RPA+ on r2SCAN's orbitals predicts that Ar migration by the interstitial mechanism in ZnSe (zinc-blende, charge 0) (remark: this method missed its lab check) has a migration energy for three-dimensional diffusion of 0.59 eV.